HfO<sub>2</sub>/SiO<sub>2</sub> gate stack on Si<sub>0.75</sub>Ge<sub>0.25</sub>(001) biaxially strained to Si, Si atom (bonded to 1 O at 1.66 Å, 2 Ge at 2.35 to 2.36 Å and 1 Si at 2.42 Å; bonded to the added O; 0.7 Å into the Si0.75Ge0.25 from the Si0.75Ge0.25/SiO2 interface at the channel's lower face) at a Si dangling bond (backed by two Ge and one Si) with added OH (charge 0; 0.3 Å into the amorphous SiO2 from the Si0.75Ge0.25/SiO2 interface at the channel's lower face) in a stack by HSE06 ΔSCF (remark: atoms' shifts narrowly missed their lab check; one small model of the interface; the alloy is an ordered stand-in; the frozen core made Si's shifts 12% too large in test molecules) -> Si 2p XPS chemical shift relative to the average binding energy inside defect-free Si<sub>0.75</sub>Ge<sub>0.25</sub> 0.79 eV